{"formula": "SrCuScSe2S", "sg": "Cmcm, orthorhombic", "xc": "r2SCAN", "average self-force constant of Sr [N/m]": 63, "average self-force constant of Cu [N/m]": 67, "average self-force constant of Sc [N/m]": 103, "average self-force constant of Se [N/m]": 101, "average self-force constant of S [N/m]": 122}
{"formula": "KCuO", "sg": "I4/mmm, tetragonal", "case": "at 300 kelvin", "xc": "r2SCAN", "third-order force as a percentage of the second-order force for classical thermal displacements": 26, "four-phonon percentage of the total scattering rate of heat-carrying phonons": 10, "wave-like tunneling share of κ_L in percent": 6}
{"formula": "Ca3Ti2O7", "sg": "I4/mmm, tetragonal", "case": "holes in the valence band", "xc": "HSE06 with spin–orbit coupling", "(S²σ/τ)_max at T = 300 K [×10¹⁰ W/(m K² s)]": 9.4, "(S²σ/τ)_max at T = 600 K [×10¹⁰ W/(m K² s)]": 23, "(S²σ/τ)_max at T = 900 K [×10¹⁰ W/(m K² s)]": 38}
{"formula": "Sr2Cr3O8", "sg": "P-1", "xc": "r2SCAN+U and HSE06", "frequency ω of the strongest infrared-active mode [1/cm]": 372, "highest infrared intensity among the vibrational modes [km/mol]": 1612, "total integrated IR intensity [km/mol]": 12119, "highest longitudinal-optic (LO) polar mode frequency [1/cm]": 767}